Calculated properties

Formula & Symmetry & System & Method & Result \\
\hline
tetragonal AgGaO4Zn2 & I-42m, No. 121 & point defect Ca_{Ag}, on 1 of 4 sublattice sites & optB88-vdW & calculated occupied-unoccupied gap 0.000 eV \\
SbTe & P-3m1 & - & rev-vdW-DF2 & calculated occupied-unoccupied gap 0.000 eV \\
monoclinic LaO4Ta & P21/c, No. 14 & point defect Sc_{Ta}, on 1 of 4 sublattice sites & SCAN0 & calculated occupied-unoccupied gap 3.047 eV; total spin magnetic moment of the cell 2 Bohr magnetons; maximum site-projected spin moment 0.708 Bohr magnetons \\
CaTl2O4 & Cmcm & Ge substituting for Tl, 1 in 12 & optB86b-vdW & calculated occupied-unoccupied gap 0.000 eV \\
NbTe2 & - & point defect In_{Nb} in a sheet, on 1 of 12 sublattice sites & hybrid DFT (HSE06) & calculated occupied-unoccupied gap 0.000 eV \\
tetragonal AsCa4ClS2 & I4/mmm, No. 139 & point defect Si_{As}, on 1 of 4 sublattice sites & hybrid DFT (HSE06) & calculated occupied-unoccupied gap 0.777 eV; total spin magnetic moment of the cell 1 Bohr magnetons; maximum site-projected spin moment 0.442 Bohr magnetons \\
TiOsRuSi & F-43m & - & rSCAN & calculated occupied-unoccupied gap 0.105 eV \\
stannite Cu2CdGeSe4 & I-42m & - & hybrid DFT (HSE06) & calculated occupied-unoccupied gap 0.848 eV \\
monoclinic Ba2Cu2Se5U & C2/m, No. 12 & - & hybrid DFT (HSE06) & calculated occupied-unoccupied gap 1.301 eV; maximum site-projected spin moment 1.965 Bohr magnetons \\
K2NiF4-type Ca2O4Si & - & point defect K_{Ca}, on 1 of 10 sublattice sites & hybrid DFT (HSE06) & calculated occupied-unoccupied gap 0.000 eV \\
monoclinic Ge3Si10Sn & Cm, No. 8 & point defect V_{Ge}[0] (site 3 of 3), 28-atom supercell & hybrid DFT (HSE06) & calculated occupied-unoccupied gap 0.000 eV \\
hexagonal ordered BaAgAs0.5Sb0.5 & P-6m2, No. 187 & point defect V_{As}[0], 24-atom supercell & DFT-LDA & calculated occupied-unoccupied gap 0.000 eV \\